{"formula": "F-covered amorphous SiO2 (4.1 F atoms/nm²)", "case": "etch step (*O)2SiF2 + Cl2(g) → (*O)SiClF2 + *OCl (Cl2 breaking the Si-O back bond; once the site has reacted with 1 HF), 1.45 nm² cell, Si site starting with 1.56 and 1.57 Å bonds to F and 1.60 and 1.60 Å bonds to O", "xc": "transition-state theory on r2SCAN+rVV10", "remark": "this method missed its lab check on barriers; a lower path may exist; one patch of a glass that a learned potential made; one site of one small amorphous model; the surface is metastable, as it has a lower form", "log10 of the rate of crossing the barrier in s⁻¹ (from the gas at 1 Torr, per free site, 25 °C)": -47.2, "log10 of the rate of crossing the barrier in s⁻¹ (from the gas at 1 Torr, per free site, 250 °C)": -26.4, "log10 of the rate of crossing the barrier in s⁻¹ (from the gas at 1 Torr, per free site, 600 °C)": -15.2, "log10 of the rate constant of crossing the barrier in s⁻¹ (from the adsorbed state, 25 °C)": -41.9, "log10 of the rate constant of crossing the barrier in s⁻¹ (from the adsorbed state, 250 °C)": -19.3, "log10 of the rate constant of crossing the barrier in s⁻¹ (from the adsorbed state, 600 °C)": -7.2}